First-principles data

GaN(10-10), with one F on each top Ga and one H on each top N, after replacing 6.1 N per nm² by 3 F each, 0.99 nm² cell by RPBE//r2SCAN+rVV10 → modification-induced vacuum level shift, measured against the potential deep inside the slab 0.31 eV
dissociative electron ionisation of an isolated PCl2(NiPr2) molecule into PCl2⁺, neutral NiPr2 and 2 outgoing electrons by r2SCAN-D4//ωB97X-D3(BJ) (remark: not checked against measurements) → 0 K thermochemical limit for the reaction 11.45 eV
a free-standing (010) film of 10 cation layers cut from β (C2/m) Ga2O3, indexed on a 12.2 × 3.0 × 5.8 Å cell, with 3 × (O added as a peroxide) on each face per 69 Å² cell by r2SCAN+rVV10 (remark: not checked against measurements) → mean bond distance of surface peroxide O with cation coordination number 2 2.01 angstrom, average net Bader charge of peroxide oxygen bonded to 2 cations at the surface -0.70 e
Co35Ta65 in amorphous form, melt-quenched, spin-polarised run started ferromagnetic by DFT (PBEsol) (remark: a learned potential made the glass) → smallest distance between two cobalt atoms 2.26 angstrom, shortest Co–Ta distance 2.26 angstrom, smallest distance between two tantalum atoms 2.54 angstrom
La-doped t-HfO2 (P42/nmc, 12.5% cation substitution, 3.12% of O sites vacant for charge compensation, dopants filling successive cation planes normal to the polar-phase c axis), fully relaxed Hf28La4O62 supercell by r2SCAN+rVV10 (remark: not checked against measurements; the tetragonal cell is distorted, and is tetragonal only on average; the cell is held, and may deform if free; the atoms moved further after the cell was relaxed, which leaves some stress) → direction-averaged optical permittivity 4.69
a shorted capacitor of wurtzite Al0.67Sc0.33N (0001) between Ti-ended TiN(111) electrodes, 8 cation planes thick, ordered alloy with zigzag chains of the rarer cation, rock-salt TiN strained to fit the film, single domain, with Al in place of the metal of the electrode's first plane at its top interface, polarized away from the top interface by TASK on r2SCAN+rVV10 geometries (remark: not checked against measurements; the electrode is strained by up to 5.6%; an interface reacted) → change of the top interface's conduction-band barrier relative to the unmodified interface -0.08 eV
amorphous InGaZnO4 of low density (5.24 g/cm³), In atom (neighbours O at 2.02, 2.11, 2.11 and 2.19 Å; nearest metal Ga at 3.12 Å; 1.82 Å from the defect) at an O vacancy with one H 4.1 Å away (charge 0; as H on metal; the missing O was bonded to 2 In and 1 Zn; the metals nearest to the vacant site are In at 1.8 Å, In at 1.9 Å, Zn at 2.2 Å, Zn at 2.5 Å and In at 3.5 Å) by LAK on r2SCAN geometries (remark: not checked against measurements; a learned potential made the glass; the isotropic part lacks core polarization; this form is never the stable one in HSE06) → isotropic hyperfine interaction with the indium-115 nucleus 524 MHz, principal hyperfine parameter Aii of ¹¹⁵In (smallest in magnitude) 475 MHz, second-strongest principal hyperfine coupling to the indium-115 nucleus 481 MHz, ¹¹⁵In hyperfine coupling tensor principal component (largest in magnitude) 615 MHz
the reaction Cu(P(CH3)3)(Cp)* → Cu(Cp)* + P(CH3)3* on Al/Cu-terminated θ-CuAl2(101) by r2SCAN+rVV10//rev-vdW-DF2 (remark: this method puts whole depositions too far uphill; a bond is so stretched that an adsorbate may be little more than its pieces) → surface reaction energy ΔE, each adsorbate in its own cell -1.02 eV
excess sulfur atom in a-MoN, neglecting quantum-mechanical tunneling, mean for the set of cells by PBEsol + harmonic transition-state theory on rescaled r2SCAN geometries and vibrations (remark: not checked against measurements; a most stable site has a host atom moved to another place, and a lower one may have been missed; an unconverged hop may be higher; leaves out a cell with no converged saddle; for H in metallic glasses such barriers are mostly above the measured ones; a learned potential made the glass; may be off by several orders of magnitude) → log10 diff. coeff. (m²/s) at 25 °C -66.9, log10 diff. coeff. (m²/s) at 100 °C -54.9, log10 diff. coeff. (m²/s) at 400 °C -33.6
rearranged form of bare β-Si3N4(0001), one impact of a neutral 25 eV Ne atom, incident along the normal, aimed at a point 0.1 Å from the highest Si atom, on a line that passes 0.10 Å from Si 0.6 Å below the top and 1.66 Å from N at the top, slab at 0 K, at the moment of the greatest force on the projectile by r2SCAN molecular dynamics (remark: one trajectory, not a mean) → force experienced by the projectile 59.0 eV/Å, projectile–Si nearest-neighbor distance 1.13 angstrom, depth of the incident particle beneath the highest host atom (negative when above) -0.39 angstrom, kinetic energy (KE) of the impinging particle 3.55 eV
amorphous SiO2 capped with amorphous HfO2, Hf atom (bonded to 6 O at 1.98 to 2.20 Å; 3.7 Å from the defect's centre; 3.5 Å into the amorphous HfO2 from the interface) at interstitial H (charge +1; 4.0 Å into the amorphous HfO2 from the interface) in a stack by HSE06 ΔSCF (remark: atoms' shifts narrowly missed their lab check; one small model of the interface; includes a wider rearrangement of the stack; the frozen core made Hf's shifts 21% too large in test molecules) → Hf 4f chemical shift from the average binding energy in the bulk-like region of the amorphous HfO2 in the absence of the defect 0.14 eV
diffusion of the pair of substitutional Cl and a vacancy on N sites along the Σ7 (21-30) twin boundary in WC-type TaN by r2SCAN meta-GGA (remark: not checked against measurements) → migration barrier Em, [0001] direction 3.88 eV, migration barrier Em, [4-510] direction 6.47 eV